Calculated properties

[RPBE//r2SCAN+rVV10] α-cristobalite SiO2(101) at a hydroxyl coverage of 4.9 nm⁻² (one OH per silanol Si), reaction O-Si(SiCl3)Cl2* + iPrOH → O-Si(SiCl3)Cl(OiPr)* + HCl (co-reactant's ligand exchange; following O-H* + Si2Cl6 → O-Si(SiCl3)Cl2* + HCl; the grafted Si is bonded to one O of the surface; SiCl3 = trichlorosilyl), in-plane supercell area of 1.63 nm² (remark: not checked against measurements): pre-reaction adsorption energy (negative = energetically favorable) = -0.06 eV, reaction energy from separated reactants to separated products = 0.00 eV, reaction energy from isolated reactants to adsorbed products (before desorption) = -0.17 eV, ΔE_des (gaseous product) = 0.17 eV
[ωB97M-V//r2SCAN+rVV10] pristine hexagonal La2O3(0001), etch step HBr(g) → Br (on 2 La) + H (on 1 O), with the surface's La-O formed (HBr splitting its H-Br bond, starting over La and O), surface area of 1.20 nm² per cell (remark: not checked against measurements): adsorption energy of the reactant in the initial state, negative when bound = -0.30 eV, reaction energy from the separated reactants to the product = -2.13 eV
[RPBE//r2SCAN+rVV10] hydroxylated m-ZrO2(-111) (4.5 bridging OH nm⁻²), reaction O-H* + Ti(OiPr)4 → O-Ti(OiPr)3* + iPrOH (first ligand exchange), in-plane supercell area of 1.33 nm² (remark: not checked against measurements; includes a rearrangement of the surface): pre-reaction adsorption energy (negative = energetically favorable) = 0.23 eV
[ωB97M-V//r2SCAN+rVV10] bare MgO(100), ligand transfer O* + GeF4 → O-GeF3* + F*, which hands F to a top Mg atom (originally bonded to 5 O), 1.41 nm² cell (remark: not checked against measurements): adsorption energy of the reactant in the initial state, negative when bound = -2.34 eV, reaction energy from the separated reactants to the product = -0.14 eV
[RPBE//r2SCAN+rVV10] β-Si3N4(0001) with 6.0 NH2 and 6.0 NH per nm², reaction N-H* + SiH3(NEt2) → N-SiH3* + HNEt2 (first ligand exchange), 1.50 nm² cell (remark: not checked against measurements): pre-reaction adsorption energy (negative = energetically favorable) = 0.28 eV, reaction energy from separated reactants to separated products = -0.23 eV, reaction energy from isolated reactants to adsorbed products (before desorption) = 0.19 eV, ΔE_des (gaseous product) = -0.42 eV
[r2SCAN+rVV10] 3C-SiC(001)-2×1 with the rest of the surface covered by H, reaction SiCl2(g) → SiCl2* (addition to dangling bonds; one Si atom bonds to the bare site) at a bare Si atom, co-adsorbed H on an adjacent Si, slab supercell with 1.52 nm² surface area per side (remark: not checked against measurements): ΔE_ads before reaction (negative if bound) = -0.44 eV, reaction energy relative to the separated reactants = -1.80 eV
[r2SCAN+rVV10] Si(100)-(2×1), with one Cl on each dimer atom, etch step Cl(g) → Cl (on its neighbour Si), with none of the surface's bonds parted (the first reaction of Cl• near the C-Si back bond of (*Si)2(*SiCl)CCl; C in place of the reacting Si atom), 1.18 nm² cell (remark: not checked against measurements; without the halogen atom's spin-orbit coupling): adsorption energy of the reactant in the initial state, negative when bound = -0.36 eV
[HSE06-D3(BJ)//r2SCAN+rVV10] otherwise clean InN(10-10), reaction NH3(g) + CH3* → NH2* + CH4(g) (exchange with a surface group; the molecule's H atom bonds to the surface group's C atom, and the rest of the molecule stays on the surface) at a surface In atom, a neighbouring N bears H, 1.61 nm² cell (remark: not checked against measurements): ΔE_ads before reaction (negative if bound) = -1.52 eV, reaction energy from separated reactants to separated products = -0.53 eV, reaction energy from separated reactants to adsorbed products, before desorption = -0.60 eV
[RPBE//r2SCAN+rVV10] bare AlN(10-10) surface, reaction H2 → H* + H* (dissociative adsorption), A = 0.93 nm² per surface cell (remark: not checked against measurements): ΔE_ads before reaction (negative if bound) = -0.06 eV, reaction energy relative to the separated reactants = -1.10 eV, reaction energy at the most stable site found, from separated reactants to product = -1.41 eV
[rev-vdW-DF2//r2SCAN+rVV10] (100) facet of LiF, ligand transfer F* + SiCl(CH3)3 → Cl* + SiF(CH3)3, which hands Cl to a top Li atom (originally bonded to 5 F), surface area of 1.18 nm² per cell (remark: not checked against measurements): adsorption energy of the reactant in the initial state, negative when bound = -0.28 eV, reaction energy from the separated reactants to the adsorbed products, before desorption = 0.51 eV, energy of the separated products relative to the separated reactants, in the most stable surface configuration found = 0.01 eV
[RPBE//r2SCAN+rVV10] hydroxylated monoclinic HfO2(-111) with 2.3×10¹⁴ cm⁻² terminal and 2.3×10¹⁴ cm⁻² bridging OH groups, reaction Ni(CO)4 → Ni(CO)3* + CO (neutral ligand's displacement), A = 1.31 nm² per surface cell (remark: not checked against measurements): ΔE_ads before reaction (negative if bound) = 0.49 eV, reaction energy from separated reactants to separated products = 1.52 eV, overall reaction energy at the best site found, separated reactants to separated products = 1.19 eV, reaction energy from separated reactants to adsorbed products, before desorption = 1.48 eV, energy required to desorb the gaseous product = 0.04 eV
[RPBE//r2SCAN+rVV10] H-covered GaN(0001), reaction AlCH3(g) + H* → AlH(CH3)* (insertion in a surface bond) at a surface Ga atom, H on three top atoms in four, 1.05 nm² cell (remark: not checked against measurements): ΔE_ads before reaction (negative if bound) = -2.19 eV, reaction energy relative to the separated reactants = -1.43 eV
[r2SCAN+rVV10] Ge(111), with one H on each top Ge atom, reaction Ge-H* + TiCl4 → Ge-TiCl3* + HCl (ligand exchange on a hydrogen-ended surface), A = 1.25 nm² per surface cell (remark: not checked against measurements): ΔE_ads before reaction (negative if bound) = -0.30 eV, reaction energy from separated reactants to separated products = 0.87 eV, reaction energy from separated reactants to adsorbed products, before desorption = 0.70 eV, energy required to desorb the gaseous product = 0.17 eV
[HSE06-D3(BJ)//r2SCAN+rVV10] bare rutile SnO2(110), ligand transfer O* + PF5 → O-PF4* + F*, which hands F to a top Sn atom (originally bonded to 5 O), 1.29 nm² cell (remark: not checked against measurements; sensitive to the slab's thickness): adsorption energy of the reactant in the initial state, negative when bound = -1.70 eV, reaction energy from the separated reactants to the product = -1.77 eV
[rev-vdW-DF2//r2SCAN+rVV10] sphalerite-type ZnS(110), clean surface, etch step *Zn + *SH + HBr(g) → *Zn-Br + H2S(g) (HBr turning SH into H2S; once the site has reacted with 1 HBr), surface area of 1.22 nm² per cell (remark: not checked against measurements): adsorption energy of the reactant in the initial state, negative when bound = -0.57 eV, reaction energy from the separated reactants to the separated products = -0.22 eV, reaction energy from the separated reactants to the adsorbed products, before desorption = -1.13 eV, E_des(product) = 0.91 eV
[r2SCAN+rVV10] bare W(110), reaction Cu(acac)2 → Cu(acac)* + acac* (dissociative adsorption), 1.13 nm² cell (remark: not checked against measurements): ΔE_ads before reaction (negative if bound) = -6.17 eV, reaction energy at the most stable site found, from separated reactants to product = -5.70 eV
[r2SCAN+rVV10] bare tetragonal W2N(001), of the β-Mo2N type, etch step *NH + HF(g) → F (on 1 W) + *NH-H (HF splitting its H-F bond; once the site has reacted with 1 HF), 1.46 nm² cell (remark: not checked against measurements; the surface is metastable, as it has a lower form): adsorption energy of the reactant in the initial state, negative when bound = -1.04 eV, reaction energy from the separated reactants to the product = -2.37 eV
[RPBE//r2SCAN+rVV10] ScF3(100) at its sixfold site, ligand transfer F* + SiCl4 → Cl* + SiFCl3, which hands Cl to a top Sc atom (originally bonded to 6 F), 1.62 nm² cell (remark: not checked against measurements): adsorption energy of the reactant in the initial state, negative when bound = 0.25 eV, reaction energy from the separated reactants to the separated products = -0.14 eV, reaction energy from the separated reactants to the adsorbed products, before desorption = 0.00 eV, E_des(product) = -0.14 eV
[HSE06-D3(BJ)//r2SCAN+rVV10] OH-covered bixbyite In2O3(111), bridging OH site density 3.4 per nm², reaction O-H* + AlCl3 → O-AlCl2* + HCl (first ligand exchange), A = 1.78 nm² per surface cell (remark: not checked against measurements): ΔE_ads before reaction (negative if bound) = -3.37 eV, reaction energy from separated reactants to separated products = -1.94 eV, overall reaction energy at the best site found, separated reactants to separated products = -2.11 eV, reaction energy from separated reactants to adsorbed products, before desorption = -2.34 eV, energy required to desorb the gaseous product = 0.40 eV
[ωB97M-V//r2SCAN+rVV10] bare InP(111)A(2×2) slab, reaction H2O(g) → OH* + H* (dissociative adsorption; OH goes to the In atom and H to the P atom) at two bonded surface atoms (bare In and bare P), A = 1.80 nm² per surface cell (remark: not checked against measurements): ΔE_ads before reaction (negative if bound) = -0.53 eV, reaction energy relative to the separated reactants = -0.30 eV
[r2SCAN+rVV10] amorphous Ta2O5 with 4.7 OH/nm², reaction O-Ta(NtBu)(NEt2)2* + H2O → O-Ta(NtBu)(NEt2)(OH)* + HNEt2 (co-reactant's ligand exchange; following O-H* + Ta(NtBu)(NEt2)3 → O-Ta(NtBu)(NEt2)2* + HNEt2; the grafted Ta is bonded to one O of the surface), A = 1.27 nm² per surface cell (remark: not checked against measurements; one patch of a glass that a learned potential made; the starting surface has a lower form): ΔE_ads before reaction (negative if bound) = -0.78 eV, reaction energy from separated reactants to separated products = -0.38 eV, reaction energy from separated reactants to adsorbed products, before desorption = -1.24 eV, energy required to desorb the gaseous product = 0.86 eV
[HSE06-D3(BJ)//r2SCAN+rVV10] hydroxylated wurtzite-phase ZnO(0001) surface, with 5.6 bridging OH per nm², reaction O-H* + BCl3 → O-BCl2* + HCl (first ligand exchange), in-plane supercell area of 1.08 nm² (remark: not checked against measurements; includes a rearrangement of the surface; other bonds change too; the polar slab has an unscreened field): pre-reaction adsorption energy (negative = energetically favorable) = -2.95 eV
[HSE06-D3(BJ)//r2SCAN+rVV10 with a CCSD(T) cluster correction] Si0.5Ge0.5(100), with OH on each dimer's Si and H on its Ge, on alternate sides of the row, etch step (*GeH)(*Si)2Si(OH) + HF(g) → (*GeH)(*Si)2SiF + H2O(g) (HF replacing OH), at the Si that starts bonded to O at 1.66, Si at 2.35, Si at 2.36 and Ge at 2.47 Å, whose 1.66 Å bond breaks, 1.22 nm² cell (remark: not checked against measurements; one random arrangement of the alloy): energy of adsorption before reaction (negative = favourable) = -0.60 eV, reaction energy from separated reactants to separated products = -0.37 eV, reaction energy from separated reactants to adsorbed products = -0.79 eV, E_des of the gaseous product = 0.42 eV
[RPBE//r2SCAN+rVV10] otherwise clean AlSb(110), reaction AsH3(g) + Cl* → AsH2* + HCl(g) (exchange with a surface group; the molecule's H atom bonds to the surface group's Cl atom, and the rest of the molecule stays on the surface) at a surface Al atom, a neighbouring Sb bears H, 1.61 nm² cell (remark: not checked against measurements): ΔE_ads before reaction (negative if bound) = -0.34 eV, reaction energy from separated reactants to separated products = 1.22 eV
[RPBE//r2SCAN+rVV10] bare (110) surface of InAs, etch step Br2(g) → Br (on 1 As) + Br (on 1 In) (Br2 breaking its Br-Br bond), simulation cell of 1.57 nm² (remark: not checked against measurements): energy of adsorption before reaction (negative = favourable) = -0.36 eV, reaction energy from separated reactants to product = -1.64 eV
[RPBE//r2SCAN+rVV10] MgF2(110), ligand transfer F* + SiCl(CH3)3 → Cl* + SiF(CH3)3, which hands Cl to a top Mg atom (originally bonded to 5 F), 1.58 nm² cell (remark: not checked against measurements): adsorption energy of the reactant in the initial state, negative when bound = 0.01 eV, reaction energy from the separated reactants to the adsorbed products, before desorption = 0.58 eV
[r2SCAN+rVV10] Cl-passivated Ge(001)-(2×1), reaction SiH4(g) + Cl* → SiH3* + HCl(g) (exchange with a surface group; the two bonds swap partners) at a surface Sn atom next to Ge, A = 2.56 nm² per surface cell (remark: not checked against measurements): ΔE_ads before reaction (negative if bound) = -0.18 eV, reaction energy from separated reactants to separated products = 0.23 eV, reaction energy from separated reactants to adsorbed products, before desorption = 0.10 eV, energy required to desorb the gaseous product = 0.13 eV
[RPBE//r2SCAN+rVV10] otherwise H-covered diamond(111), reaction H2O(g) → OH* + H* (dissociative adsorption) at two neighbouring top atoms (bare C and bare C), 0.88 nm² cell (remark: not checked against measurements; a structure isn't fully relaxed; its electronic state is in doubt): ΔE_ads before reaction (negative if bound) = -0.08 eV, reaction energy relative to the separated reactants = -2.70 eV
[HSE06-D3(BJ)//r2SCAN+rVV10] β-ZrF4(100) plus one ZrF4 formula unit, ligand transfer F* + Sn(acac)2 → acac* + SnF(acac), which hands acac to the added Zr atom (originally bonded to 6 F), surface area of 1.54 nm² per cell (remark: not checked against measurements; crowded by its periodic images): adsorption energy of the reactant in the initial state, negative when bound = -1.93 eV
[RPBE//r2SCAN+rVV10] bare a-Al2O3, etch step *AlCl + HCl(g) → *AlCl-Cl + H (on 1 Cl) (HCl splitting its H-Cl bond; once the site has reacted with 1 HCl), one Al whose initial neighbour distances are O 1.71, O 1.79, O 1.82, Cl 2.11 Å, in a 1.11 nm² cell (remark: not checked against measurements; one patch of a glass that a learned potential made): energy of adsorption before reaction (negative = favourable) = -0.14 eV
[RPBE//r2SCAN+rVV10] GaSb(110) clean surface, reaction PH2C(CH3)3(g) → PHC(CH3)3* + H* (dissociative adsorption; PHC(CH3)3 goes to the Ga atom and H to the Sb atom) at two bonded surface atoms (bare Ga and bare Sb), A = 1.58 nm² per surface cell (remark: not checked against measurements): ΔE_ads before reaction (negative if bound) = -0.22 eV, reaction energy relative to the separated reactants = 0.61 eV